Simulation summary

r²SCAN predicts that the (001) surface of rock-salt TiN (Fm-3m) (6.3 Å film) has a surface energy γ of 1.48 J/m2. MACE-MPA-0 (machine-learned potential) predicts that a (100)-oriented MnSTe surface (Pca2₁, no. 29) (5.9-Å-thick slab) has a surface energy γ of 0.23 J/m2. EAM (force field) predicts that a (010)-oriented ordered W₀.₂₅Mo₀.₇₅ surface (Immm, no. 71) (4.4-Å-thick slab) has a surface energy γ of 2.27 J/m2. Experimentally, Pt (Fm-3m) has a mean surface energy of 2.28 J/m² (solid at melting point). MEAM (force field) gives a (001)-oriented platinum surface (Fm3̄m, no. 225) (21.8-Å-thick slab) a surface energy γ of 2.27 J/m2. PBEsol predicts that a (112̄0)-oriented CaCd₂P₂ surface (P3̄m1, no. 164) (8.5-Å-thick slab) has a surface energy γ of 0.84 J/m2. As measured, the (110) surface of ZnTe (F-43m) has a surface energy of 0.56 J/m² ((110) face, fracture energy, fracture experiments). PET-MAD-S 1.6 (machine-learned potential) predicts that a (110)-oriented cubic zinc telluride surface (10.9-Å-thick slab) has a surface energy γ of 0.36 J/m2. PBEsol predicts that the (11-20) surface of L11 PtCu (R-3m) (5.4 Å film) has a surface energy γ of 2.23 J/m2. r²SCAN gives the (100) surface of In5AsSb4 (I-4m2) (9.3 Å film) (remark: doubtful: it includes the strain energy of another functional's geometry) a surface energy γ of 0.44 J/m2. In the lab, Nb (Im-3m) shows a mean surface energy of 2.1 J/m² (high temperature, printed temperature unit doubtful). rev-vdW-DF2 gives a (111)-oriented bcc niobium surface (7.5-Å-thick slab) (remark: doubtful: it includes the strain energy of another functional's geometry) a surface energy γ of 2.67 J/m2. WC predicts that a (112̄0)-oriented w-boron nitride surface (6.4-Å-thick slab) (remark: doubtful: it includes the strain energy of another functional's geometry) has a surface energy γ of 2.83 J/m2. PET-MAD-S 1.6 (machine-learned potential) gives a (101̄0)-oriented BiPd surface (P6₃/mmc, no. 194) (11.1-Å-thick slab) a surface energy γ of 0.67 J/m2. r²SCAN gives a (100)-oriented MgMnGe surface (P4/nmm, no. 129) (9.7-Å-thick slab) (remark: doubtful: it includes the strain energy of another functional's geometry) a surface energy γ of 1.19 J/m2. LAK gives the (11-20) surface of CdHgTe2 (R3m) (6.9 Å film) (remark: doubtful: it includes the strain energy of another functional's geometry) a surface energy γ of 0.23 J/m2. PET-OMat-S (machine-learned potential) gives a (112̄0)-oriented Si₂CGe surface (P6₃mc, no. 186) (6.9-Å-thick slab) a surface energy γ of 0.35 J/m2. PBEsol gives a (110)-oriented TaVRu₂ surface (P4/mmm, no. 123) (6.2-Å-thick slab) a surface energy γ of 2.93 J/m2. PBEsol gives a (010)-oriented ordered Bi₂S₁.₅Te₁.₅ surface (Cm, no. 8) (4.2-Å-thick slab) a surface energy γ of 0.29 J/m2.